Calculated properties

thermal ALD of Cu on Cu(111) from Cu(P(CH3)3)(acac), then O2, then NH3, doses: 10 Pa for 2 s then 100 Pa for 10 s then 100 Pa for 10 s, with 5 s purges, acac: acetylacetonate / a mean-field microkinetic model on optB88-vdW//rev-vdW-DF2 (worse than guessing on published processes) (remark: this model missed its lab check; the model has no sink for the precursor's carbon, so any that stays limits growth; saturation is unsure, as dense layers rebuild the surface; self-limited growth, with solid C favoured; not yet steady; growth that counts as self-limited may still rise with the dose) / net growth per cycle of copper at a deposition temperature of 300 °C: 0.20 atoms/nm²